* In-Ga-Zn oxide (amorphous, 5:1:3 metal atomic ratio), In atom (with a share of the trapped electrons; neighbours O at 2.09, 2.09, 2.29 and 2.30 Å; nearest metal In at 2.84 Å; 2.01 Å from the defect) at an O vacancy holding one H (charge -1; as H on metal; the missing O was bonded to 2 In and 2 Zn; nearest metals In at 1.6 Å, In at 2.0 Å, Zn at 2.1 Å, Zn at 3.2 Å and Zn at 3.5 Å): r2SCAN ΔSCF (remark: not checked against measurements; a learned potential made the glass; metals trap two of the electrons, and in HSE06 such forms are almost never as stable as charge +1; without the cell's charged background, about 0.2 eV higher per unit of positive charge) In 3d BE shift vs. mean In BE of the defect-free film -0.52 eV
* reaction vtms* → Si(CH3)2(CHCH2)* + CH3* on Al/Cu-terminated θ-CuAl2(101), vtms: vinyltrimethylsilane, SiC5H12: harmonic transition-state theory on rev-vdW-DF2 (remark: this method missed its lab check on barriers) 200 °C forward rate constant, log10(k/s⁻¹) -2.0, 300 °C forward rate constant, log10(k/s⁻¹) 0.6, 400 °C forward rate constant, log10(k/s⁻¹) 2.5, log₁₀(k_−1/s⁻¹), reverse step, per site with θ = 1 for each reacting adsorbate, T = 300 °C 1.9, log10 of the fraction of gas-phase collisions with the surface that lead to reaction at 300 °C -9.8
* gaseous BaC18H38N8 in the saturated vapor over solid Ba2(C9H19N4)4 (C9H19N4 has SMILES CC(=CC(C)=NN(C)C)[N-]N(C)C), molecular crystal, space group P-1, 1 formula unit per primitive cell: r2SCAN+rVV10//rev-vdW-DF2 (remark: the same calculation in rev-vdW-DF2 missed its lab check on differences between like compounds; melting and decomposition are ignored; a very soft mode may overstate the entropy and pressure) amount fraction at the temperature at which the equilibrium vapour pressure is 1 Torr 1
* In-Ga-Zn oxide (amorphous, 2:1:1 metal atomic ratio), O atom (bonded to 3 In and 1 Ga at 1.95 to 2.26 Å), pristine structure from quench run 8: r2SCAN with semicore states (remark: such values missed their lab check; a learned potential made the glass; the sign means little, as η is near 1) C_Q(¹⁷O) 1.91 MHz